First-principles data

TaIr2Ga in I4/mmm was studied in LAK, where its density of states within about 0.2 eV of the Fermi level equals 0.132 states/eV per atom.
When WO3 (P21/c) is measured, the smallest direct gap is 3.5 eV (direct optical gap, photoelectrochemical). Within DFT (PBEsol), monoclinic WO3 in P21/c (remark: doubtful: two programs disagree under PBEsol) is found to have a calculated smallest direct gap of 1.454 eV.
Within PET-OMat-S (machine-learned potential), CaCdO2 in P4/mmm (remark: without LO-TO splitting) is found to have a highest zone-center phonon of 373 cm⁻¹.
SnPtO4 in P2/m was studied in DFT-LDA, where its hole mass (harmonic mean over directions) equals 1.610 m_e.